bare monoclinic HfO2(-111), etch step *HfF + HF(g) → *HfF-F + H (on 1 O), where F is shared with Hf (HF splitting its H-F bond; once the site has reacted with 1 HF), 1.31 nm² cell by HSE06-D3(BJ)//r²SCAN+rVV10 (remark: not checked against measurements; a higher saddle may lie on the way; the saddle covers only a later part of the step) → forward activation energy, relative to the initial state (IS) 0.12 eV, transition-state energy relative to the separated reactants -1.32 eV
three-step thermal ALD of NiSi on Ni,Si-terminated NiSi (010) (b < a < c) with NiCl₂ first, Si₂Cl₆ second and H₂ third, doses: 10 Pa for 2 s then 100 Pa for 10 s then 100 Pa for 10 s, with 5 s purges by a mean-field microkinetic model on optB88-vdW//rev-vdW-DF2 (worse than guessing on published processes) (remark: this model missed its lab check; growth may be false or begin too cold, as the functionals may put it too far downhill; growth from the precursor alone may be false; saturation is unsure, as dense layers rebuild the surface; self-limited growth, off the film's composition; the amount may depend on the film's assumed reach) → net Ni growth per cycle at 100 °C 8.6 atoms/nm², net Si growth per cycle at 100 °C 4.3 atoms/nm², net Ni growth per cycle at 200 °C 9.9 atoms/nm², net Si growth per cycle at 200 °C 4.9 atoms/nm², net Ni growth per cycle at 300 °C 20 atoms/nm², net Si growth per cycle at 300 °C 10 atoms/nm²
prereactive complex in the gas-phase abstraction reaction of Nb(CH₃O)₅ with OH forming Nb(CH₃O)₄(HCHO) and H₂O, calculated as a doublet by ωB97X-D3(BJ) → entropy change from the isolated reactants at 298 K and 1 bar -141.6 J/(mol K), d(Nb–O) of the additional bond between the reactants 1.97 Å, Nb-O MBO (additional reactant–reactant bond) 0.99, total Hirshfeld charge of the reactant 1 fragment 0.26 e, summed atomic spin populations Σρ_spin of the reactant 1 fragment 1.00
unsupported (100) thin film of fluorite-structured CeO₂ (Fm-3m) with 6 cation layers, with 1 NH in place of 1 O per face in a 29 Å² surface unit cell by one-shot HSE06 on r²SCAN+rVV10 orbitals and geometries (remark: not checked against measurements; sensitive to the arrangement of H; the k-mesh can miss a band edge) → mean IE of the two faces 6.04 eV